Computed values

formula, symmetry, system, theory, workfunction [eV]
Cu2IrO5 (copper iridium oxide), "C2/c, monoclinic", (31-4) facet, r2SCAN, 6.06
NbRh intermetallic, "P4/mmm, tetragonal", (112) facet, r2SCAN, 3.86
In3Se4 (indium selenide), "R-3m, rhombohedral", (0001) facet, r2SCAN, 5.13
Pr2MgSi2 (praseodymium magnesium silicide), "P4/mbm, tetragonal", (110) facet, r2SCAN, 3.15
Sc3IrO (scandium iridium oxide), "Cmcm, orthorhombic", (110) facet, r2SCAN, 3.33
A15 V3As, "Pm-3n, cubic", (211) facet, r2SCAN, 3.91
C54 TiGe2, Fddd, (001) surface, r2SCAN+rVV10, 4.21
Zr4PdGa intermetallic, "I422, tetragonal", (332) facet, r2SCAN, 3.94